Calculated properties

Ag6Si2O7 [P2/c]; HSE06 (remark: doubtful: the cell may not be fully relaxed); calculated band gap 1.37 eV
SnMo3Se3Te5 [P3m1]; optB88-vdW; density of electronic states g(E) within roughly 0.4 eV on either side of the Fermi level 0.249 states/eV per atom
Co2BiSbO6 [R-3]; TASK; magnetization M 0.60 μ_B/atom
AuFe₂MoN [P4/mmm, #123]; PET-OMat-S (machine-learned potential); isotropic shear modulus μ (Hill approximation) 69.34 GPa; Hill-averaged Young's modulus 184.1 GPa; elastic stiffness constant C11 244.0 GPa; elastic stiffness constant C12 149.1 GPa; elastic stiffness constant C13 104.8 GPa; elastic stiffness constant C33 419.7 GPa
carbon dioxide (CO₂) [Fm-3m, #225]; TM (remark: doubtful: it includes the strain energy of another functional's geometry); total-energy difference E − E_P42/mnm 3491 meV atom⁻¹
HfSe₆SnZr [P3m1, #156]; r²SCAN+rVV10; directional harmonic mean hole mass ⟨1/mh*⟩⁻¹ 0.301 m₀
AgIn2F7 [R-3m], -2.25% uniaxial strain along [0001], other dimensions held; HSE06; calculated Eg (direct) 2.695 eV; strain energy 3.658 meV atom⁻¹; uniaxial stress σ (positive in tension) -3.241 GPa
Fe₂N₆Y [P6/mmm, #191]; PBEsol (remark: doubtful); heat of formation -0.22 eV per atom